Simulation summary

When tetragonal Mo12C (P4/nmm) is calculated with r2SCAN, the V/N is 15 Å3/atom.